compound; system; functional; remark; O vacancy filling energy relative to ½N2 (q = 0 empty, q = -1 filled, E_F at the CBM, negative if exothermic) [eV]; O vacancy filling energy relative to ½N2 (q = +2 empty, q = -1 filled, E_F at the CBM, negative if exothermic) [eV]
N on O's site in amorphous InGaZnO4 of low density (5.53 g/cm³); at an O site originally bonded to Zn at 2.07 Å, In at 2.09 Å, In at 2.15 Å, Zn at 2.17 Å; DD-PBE0; "a learned potential made the glass; not checked against measurements, and a related check on crystals missed; one site in one model"; 0.30; -0.91